DFT results

We ran DFT-r2SCAN on Zr$_8$CoNiGa$_2$ (space group No. 89) and found that its N(E) within ~0.4 eV of E$_F$ is 1.206 states/eV per atom, its C$_{11}$ is 167.7 GPa, its C$_{12}$ is 105.6 GPa, its C$_{13}$ is 83.97 GPa, its C$_{33}$ is 148.4 GPa and its C$_{44}$ is 14.59 GPa.